Calculations on Cu on Zr's site in monoclinic ZrO2 (P21/c) (charge -2, spin 1/2, about C1 symmetry, nucleus: O with 1 Cu at 1.94 Å and 2 Zr at 2.01 to 2.11 Å, 1.94 Å from the atom with the most spin) with hybrid DFT (HSE06) yield a net p-electron spin within the atom's projector augmented-wave sphere of 0.054 electrons.
Calculations on an interstitial Au atom in 4H-silicon carbide (#186) (energetically preferred configuration in each charge state) with DD-r²SCAN (remark: not checked against measurements) yield an algebraically smallest eigenvalue of Pij, the elastic dipole tensor, in the -1 charge state with EF at the valence-band edge (positive if the crystal expands) of 25.1 eV, an intermediate principal double-force moment of the defect (elastic dipole, positive = expansive), charge -1, Fermi level at the top of the valence band of 25.9 eV and a maximum eigenvalue of the elastic dipole tensor Pij for q = -1 and EF = E_VBM (positive = expansive) of 41.7 eV.
Calculations on gaseous CrO2Cl (name: chlorodioxochromium) with ωB97M-V without VV10//ωB97X-D3(BJ) yield a net dipole moment of 0.97 D.
Calculations on Si–O bond scission in aqueous Si(OSiH₃)(OH)₂-OSiH₃, a molecular model of SiO₂, by H2O with the aid of HF (associative attack at 1 molar etchant, with 3 more water molecules included explicitly) with ωB97M-V/C-PCM//B3LYP-D4 (remark: this method missed its lab check) yield a relative Gibbs energy of the post-reaction complex (25 °C, separated reactants as zero) of 39.3 kJ/mol.
With RPBE//rev-vdW-DF2, we obtain for an adlayer of vtms on Al-terminated θ-CuAl2(001) (1.46 nm² cell, vtms: vinyltrimethylsilane, SiC5H12) (remark: not checked against measurements; a forced packing, past saturation) an E_ads per adsorbate at 4.8 nm⁻² (average, negative = bound) of 2.71 eV.
With HSE06-D3//r²SCAN+rVV10, we obtain for B₂H₆ on hydroxylated rutile SnO₂(110) (4.7 terminal OH, 4.7 bridging OH per nm²) (adsorbed without dissociation, 0.78/nm²) (remark: not checked against measurements; depends on the slab's thickness) an adsorption energy (negative if bound) of -0.33 eV.
With PBEsol on HSE06 geometries, we obtain for an interstitial W atom in diamond cubic silicon (charge +1, spin 1/2, about C3v symmetry, nucleus: Si with 4 Si at 2.36 to 2.47 Å and 1 W at 2.73 Å, 2.73 Å from the atom with the most spin, mean of 3 alike) (remark: sensitive to the k-mesh; the isotropic part lacks core polarization) an isotropic HFCC of ²⁹Si of -4.37 MHz and an anisotropic ²⁹Si hyperfine constant b (A∥ = a + 2b) of -5.41 MHz.
With r²SCAN + Landauer transport, we obtain for Sc at the Σ3 (111)[1-10] symmetric tilt grain boundary in bcc Mo (substituting for Mo, 5.82 solute atoms per nm²) (remark: this method missed its lab check on pure metals' clean boundaries; may not be converged) an excess specific resistance relative to the clean boundary of 0.613 fΩ m², a Sharvin-corrected specific resistance of 1.40 fΩ m², an average reflection probability R of 62.9 % and a Landauer conductance per unit area of 0.4494 ×10¹⁵ S/m².
Calculations on the first transition state in the aqueous cleavage of the Hf-O bond of Hf(OH)3-OAl(OH)2(H2O) (a cluster model of doped or mixed HfO2) by HF2⁻ (3 further explicit waters, etchant at 1 mol/L, a path on which the metal first binds the new group; at this point: Hf-F forms) with ωB97M-V/SMD//B3LYP-D4 yield a WBI of the Hf–O bond to the leaving group of 0.45, an IAO charge on the central Hf atom of 1.77 e, an IAO partial charge of the leaving oxygen atom of -0.88 e and a Wiberg index for the partially formed Hf-F bond of 0.09.
With DFT (LDA), we obtain for polar orthorhombic (Pca21) ZrO2 with Ge on 6.25% of the cation sites ((111) film at +2% biaxial strain, one quasi-random Zr30Ge2O64 cell) (remark: not checked against measurements) a mean static k value at fixed strain of 29.9, an out-of-plane static dielectric constant at fixed strain of 31.9, a mean electronic dielectric constant of 5.42, a long-axis (a) static dielectric constant, strain-clamped of 21.0, a static dielectric tensor component ε22 at constant strain of 31.7 and an ε33^S (static, polar axis c) of 37.1.
Calculations on CH₂CHC* dissociation to CHCHC* + H* over Si-terminated HfSi(210) (lattice constants b < c < a) with rev-vdW-DF2 (remark: not checked against measurements) yield a ΔEr (each adsorbed species calculated separately) of 0.15 eV.
Calculations on a N3≡Ga• dangling bond near the Al₂O₃/Al₀.₂₅Ga₀.₇₅N(0001) interface (0.9 Å into the Al0.25Ga0.75N from interface 1, the Ga face, (0001), of Al0.25Ga0.75N against Al2O3, total charge 0, reaction: Ga-H + H2O → Ga-OH + H2) with r²SCAN + harmonic transition-state theory (remark: one path at one site in one model; the products have a lower arrangement; only H's modes are counted; no tunnelling; not checked against measurements) yield a deuterium kinetic isotope effect (kH/kD) for the backward reaction at 125 °C of 2.9 and a deuterium kinetic isotope effect (kH/kD) for the backward reaction at 400 °C of 2.3.